DFT results

- tetragonal CdK₂I₂F₂ (space group I4/mmm): r2SCAN+rVV10 electron mass m* in the basal (ab) plane 0.54 mₑ, effective mass of electrons along the crystallographic c axis 0.33 mₑ
- orthorhombic Al₄Au₃Eu₂Si₂ (space group Cmmm): DFT-r2SCAN electronic DOS at the Fermi energy 0.50 per eV per atom
- orthorhombic ZnEuCsO₃ (space group Cmcm): DFT-r2SCAN valence band edge splitting ΔE_v between spin channels 1.02 eV, opposite-spin conduction band edge above the CBM 2.19 eV
- triclinic C₃₂H₂₈Cu₂N₄O₁₂ (space group P-1): r2SCAN+rVV10 N 2p electron count per atom (filled states) 3.4, centroid of the occupied N 2p PDOS (E_VBM = 0) -5.17 eV, H 1s electron count per atom (filled states) 0.6, centroid of the occupied H 1s PDOS (E_VBM = 0) -6.10 eV, Cu 3d electron count per atom (filled states) 9.3, centroid of the occupied Cu 3d PDOS (E_VBM = 0) -1.89 eV
- tetragonal Cr₂Sr₂OSe₂F₂ (space group I4/mmm): DFT-r2SCAN Cr 3d electron count per atom (filled states) 4.6, centroid of the occupied Cr 3d PDOS (E_VBM = 0) -2.32 eV, O 2p electron count per atom (filled states) 5.1, centroid of the occupied O 2p PDOS (E_VBM = 0) -5.75 eV, Se 4p electron count per atom (filled states) 5.1, centroid of the occupied Se 4p PDOS (E_VBM = 0) -3.68 eV
- Sc8ZnGa2 (space group C2/m): DFT-r2SCAN free-carrier plasma frequency 1.31 eV, √⟨v_F²⟩ 1.48 ×10⁵ m/s, λ × ρ_0 46.0 ×10⁻¹⁶ Ω m², minimum plasma energy ħω_p 1.19 eV, maximum plasma frequency 1.37 eV, product of resistivity and electron mean free path along the most favourable axis 41.7 ×10⁻¹⁶ Ω m²
- monoclinic calcium heptafluorotantalate (CaTaF₇) (space group P2₁/m): DFT-r2SCAN elastic stiffness constant C11 111 GPa, elastic stiffness constant C12 41.8 GPa, elastic stiffness constant C13 38.3 GPa, elastic stiffness constant C22 87.9 GPa, elastic stiffness constant C23 59.5 GPa, elastic stiffness constant C33 113 GPa
- orthorhombic ScNiKF₆ (space group Imma): r2SCAN+U theoretical minimum direct band gap 4.93 eV
- monoclinic Pd₇Tb₃P₄ (space group C2/m): DFT-r2SCAN absorption cross section per unit volume of a small sphere in water from 400 to 700 nm 14 μm²/μm³, absorption cross section per unit volume of a small sphere in water from 700 to 1350 nm 6.7 μm²/μm³
- LiLa2VO6 (space group P-1): DFT-r2SCAN incompressibility 103 GPa
- CuAs2O4 (space group P42/mbc): DFT-r2SCAN electron band mass 6.50 mₑ
- monoclinic Tl₅AsTe (space group P2₁/m): r2SCAN+rVV10 Tl 6s electron count per atom (filled states) 1.7, E_F-referenced center of mass of the occupied Tl 6s partial DOS -5.60 eV, Tl 6p electron count per atom (filled states) 1.3, As 4s electron count per atom (filled states) 1.6, E_F-referenced center of mass of the occupied As 4s partial DOS -10.21 eV, As 4p electron count per atom (filled states) 3.6
- monoclinic Rh₂MgY₂ (space group C2/c): DFT-r2SCAN real relative permittivity (n² − k²) at 633 nm 1.9, imaginary dielectric function ε_2(633 nm) 18
- SmIr4B4 (space group P42/n): DFT-r2SCAN absorption cross section per unit volume of a small sphere in water from 400 to 700 nm 11 μm²/μm³, absorption cross section per unit volume of a small sphere in water from 700 to 1350 nm 4.9 μm²/μm³
- orthorhombic TaAuCs₂Se₄ (space group Fddd): r2SCAN+rVV10 Cs 5p electron count per atom (filled states) 6.0, centroid of the occupied Cs 5p PDOS (E_VBM = 0) -8.55 eV, Au 5d electron count per atom (filled states) 9.6, centroid of the occupied Au 5d PDOS (E_VBM = 0) -3.83 eV, Ta 5d electron count per atom (filled states) 3.8, Se 4p electron count per atom (filled states) 4.7
- rhombohedral InCdPSe (space group R3m): r2SCAN+rVV10 energy separation between the two highest valence bands 0.00 eV